Calculations on a Zn atom (neighbours O at 1.91, 2.01 and 2.13 Å; H at 1.63 Å; nearest metal Zn at 2.69 Å; 1.63 Å from the defect) at an O vacancy holding one H (charge -1; as H on metal; the missing O was bonded to 1 Ga and 2 Zn; nearest metals Ga at 1.5 Å, Zn at 1.5 Å, Zn at 1.9 Å, Zn at 3.1 Å and Zn at 3.2 Å) in amorphous Ga-Zn oxide (Ga:Zn = 1:5) with HSE06 on r²SCAN geometries (remark: such values missed their lab check; a learned potential made the glass; it may ionize in a larger cell; metals trap two of the electrons, and in HSE06 such forms are almost never as stable as charge +1) yield a quadrupole coupling C_Q of ⁶⁷Zn of 25.9 MHz and a field-gradient asymmetry η of 0.55.

Calculations on aqueous Si-C hydrolysis of low-k OSG (cluster model Si(OH)3-CH3) (direct mechanism in pure water, no adduct, 2 extra explicit H2O) with r²SCAN-D4/SMD//B3LYP-D4 (remark: this method missed its lab check; the change with temperature is unreliable) yield a log10 of the Eyring rate per bond in s⁻¹ (80 °C, in pure water) of -17.2 and a log10 of the Eyring rate per bond in s⁻¹ (160 °C, in pure water) of -13.5.